| Crystal | Space group | Case | Functional | r2SCAN BTE lattice thermal conductivity along c at 300 K [W/m-K] |
|---|---|---|---|---|
| ZnB2Se4 | I-4 | temperature: 300, grain: 20 | r²SCAN | 14.42 |